DFT results

| crystal | space group | case | functional | remark | result |
|---|---|---|---|---|---|
| an isolated pair of neutral Ca and Ta atoms | - | lowest electronic state found, the interaction energy over the bare nuclei's repulsion | scalar-relativistic r2SCAN | not checked against measurements | screening function (0.3 Å apart) 0.119; screening function (0.35 Å apart) 0.0925; screening function (0.4 Å apart) 0.0726; screening function (0.45 Å apart) 0.0570; screening function (0.5 Å apart) 0.0453; screening function (0.6 Å apart) 0.0299 |
| TiCuSi | Pnma | r2SCAN structure, axes b < a < c | GGA-PBEsol | - | ballistic conductance per area (across the (111) plane) 0.384 ×10¹⁵ S/m² |
| amorphous In-Ga-Zn oxide (In:Ga:Zn = 1:3:2) | - | Ga atom (bonded to 4 O; 3.69 Å from the defect) at an O vacancy holding one H (charge -1; as H on metal; the missing O was bonded to 3 Ga; nearest metals Ga at 1.4 Å, In at 2.1 Å, Zn at 2.4 Å, Ga at 3.3 Å and Ga at 3.4 Å) | r²SCAN | not checked against measurements; a learned potential made the glass; metals trap two of the electrons, and in HSE06 such forms are almost never as stable as charge +1; without the cell's charged background, about 0.2 eV higher per unit of positive charge; with the core hole its sign may differ | initial-state Ga 1s binding-energy shift (relative to its element's mean in the defect-free film) -0.22 eV; initial-state Ga 1s binding-energy shift (relative to the same atom without the defect) -0.07 eV |
| AlI adsorbed on Cu(111) | - | - | optB88-vdW//rev-vdW-DF2 | the same calculation in rev-vdW-DF2 missed its lab check | adsorption energy (negative if bound) -2.18 eV; formation energy (against Al(s), HI(g) and H2(g)) -1.86 eV |